formula & method & work of separation [J/m²] & shortest distance across [Å] & interface dipole [eV] \\
\hline
CuBS$_{2}$(110) (I$\bar{4}$2d) on LaCuOS(001) (P4/nmm) & r2SCAN+rVV10 & 0.75 & 2.18 & 0.39 \\